DFT results

[HSE06-D3(BJ)//r2SCAN+rVV10] a-SiO2 with a surface OH coverage of 4.1 per nm², reaction O-H* + MoCl5 → O-MoCl4* + HCl at a full inhibitor layer of CF3COOH (bound by CF3COOH + OH* → C2O2F3* + H2O; 3.4 per nm²), less one molecule per cell,, A = 1.45 nm² per cell (remark: not checked against measurements; one patch of a glass that a learned potential made; the slab has a lower form): E_TS relative to the separated reactants = 0.40 eV, energy barrier with respect to the adsorbed state = 1.18 eV, ΔE‡ shift of the TS level by the inhibitor (inhibited − uninhibited, best site on each) = 0.91 eV, ΔE_rxn (separated reactants → adsorbed products) = 0.03 eV, ΔE_r for non-interacting reactants going to non-interacting products = -0.18 eV
[DFT-r2SCAN] amorphous InGaZnO4 of low density (4.75 g/cm³), O atom (bonded to 1 In and 2 Zn; 4.00 Å from the defect) at an O vacancy (charge 0; the missing O was bonded to 3 In; nearest metals In at 1.9 Å, In at 2.0 Å, In at 3.0 Å, Zn at 3.3 Å and In at 3.6 Å) (remark: not checked against measurements; a learned potential made the glass; with the core hole its sign may differ): initial-state contribution to the O 1s binding energy shift from the average over O atoms in the defect-free film = -0.43 eV, initial-state contribution to the O 1s binding energy shift, referenced to the same atom with no defect present = -0.03 eV